{"formula": "the second transition state in the aqueous cleavage of the In-As bond of In(OH)2(H2O)-AsH2 (a cluster model of InAs) by acid hydrolysis with H3O⁺", "case": "no further explicit waters, etchant at 1 mol/L, hydrolysis; at this point: In-As breaks", "xc": "ωB97M-V/SMD//B3LYP-D4", "WBI of the In–As bond to the leaving group": 0.16, "central In atomic charge (IAO) [e]": 1.67, "charge of the departing As atom in the intrinsic atomic orbital basis [e]": 0.17}